{"compound": "Mn5NiPd6", "space_group": "Immm, orthorhombic", "method": "r²SCAN", "volume [Å³/atom]": 14}
{"compound": "Sr2IrPdIn4", "space_group": "Amm2", "method": "r²SCAN", "lightness (L*)": 75, "a* coordinate in CIELAB color space": 5, "b* (CIELAB color)": 0.00, "C*ab": 5}
{"compound": "Ca2GeSi2", "space_group": "C2/m, monoclinic", "method": "r²SCAN", "lightness (L*)": 69, "a* coordinate in CIELAB color space": 3, "b* (CIELAB color)": -3, "C*ab": 4}
{"compound": "Fe3B4", "space_group": "Immm, orthorhombic", "method": "r²SCAN", "maximum local spin magnetic moment μ_spin within a sphere [μ_B]": 1.82}